Simulation summary

crystal	space group	case	method	remark	result
In3Al5PAs7	Cm	Ge substituting for Al (site 2 of 5), 1 in 15	PBEsol	-	substitution energy E_sub 1.45 eV
Sc2PdCu	P4/mmm	(110) surface, 9.2 Å film	HSE06	doubtful	density of states within about 0.2 eV of the Fermi energy 0.568 states/eV per atom
Cs2ScCoBr6	P-3m1	(10-10) surface, 13.1 Å film	PBEsol	-	conduction band minimum below the vacuum level 2.40 eV
Ga6FeY2	#225	-	LDA	-	density of states within about 0.4 eV of the Fermi energy 0.482 states/eV per atom; spin polarisation near the Fermi level -34.46 %; largest local spin magnetic moment μ_spin 1.209 μB; MAE (positive for easy axis) 0.000 meV/atom; magneto-crystalline anisotropy energy (MAE) per volume (positive values favour an easy axis) 0.000 MJ/m³; orbital magnetic moment of the most magnetic element 0.088 μB